Formula	Space group	Case	Functional	Remark	Result	experimental value
NaSrHgBi	#216	(001) biaxial strain, ε = -4.5%	r2SCAN	doubtful	hole mass (harmonic mean over directions) 0.157 m_e	-
ordered Cd0.75Zn0.25Te	#215	-	LDA	-	hole mass (harmonic mean over directions) 0.128 m_e	-
InAl3BN5	#8	-	PBEsol	doubtful	hole mass (harmonic mean over directions) 1.019 m_e	-
C13H10N4O5	#5	at 1 GPa	LDA	doubtful	hole mass (harmonic mean over directions) 2.861 m_e	-
BaAg2SiO3Se	#35	-	r2SCAN	doubtful	hole mass (harmonic mean over directions) 1.325 m_e	-
InGeS3	#12	at 1.5 GPa	mBJ	doubtful	hole mass (harmonic mean over directions) 1.029 m_e	-
9R-zinc(II) sulfide	-	-	r2SCAN	-	hole mass (harmonic mean over directions) 0.439 m_e; shear modulus (Hill average) 35.43 GPa; Young's modulus (Hill average) 92.37 GPa; elastic constant C11 129.2 GPa; elastic constant C12 58.80 GPa	ZnS (phase not stated): hole mass 0.58 m_e (300 K, zincblende and wurtzite not distinguished), Young's modulus 74.5 GPa; ZnS (sphalerite, F-43m): shear modulus 31.5 GPa (298 K, isotropic average)
BaMn2F6	P-31m	-	r2SCAN	doubtful	hole mass (harmonic mean over directions) 7.225 m_e	-
HgZn3SSe3	#8	(001) biaxial strain, ε = +1.2%	PBEsol	-	hole mass (harmonic mean over directions) 0.164 m_e; energy relative to the unstrained cell 1.660 meV/atom; mean in-plane stress, positive in tension 1.010 GPa	-
trigonal elemental selenium	#152	under uniaxial strain of +4.5% in the [11-20] direction, other dimensions fixed	r²SCAN+D3(BJ)	doubtful	hole mass (harmonic mean over directions) 0.413 m_e	unstrained Se (trigonal, P3121): hole mass 1.4 m_e (density-of-states)
SiAsS3	#12	-	rev-vdW-DF2	-	hole mass (harmonic mean over directions) 1.177 m_e; median energy of the optical transitions 4.003 eV	-
C10H10Ru	#62	shear strain of +3% between the [100] and [001] directions	TASK	doubtful	hole mass (harmonic mean over directions) 6.532 m_e	-
chromium monoxide	#131	(001) in-plane biaxial strain of -2.4%, no out-of-plane cell relaxation	TASK	-	hole mass (harmonic mean over directions) 2.724 m_e; largest spin moment on one atom 3.509 μB	-
IBr3	#2	lattice parameters set to ICl3 values	vdW-DF-cx	-	hole mass (harmonic mean over directions) 1.649 m_e	-
YScCu2O2Se2	P4mm	-	LAK	-	hole mass (harmonic mean over directions) 0.721 m_e	-
Li2MgCdF6	#123	-	rev-vdW-DF2	doubtful	hole mass (harmonic mean over directions) 0.859 m_e	-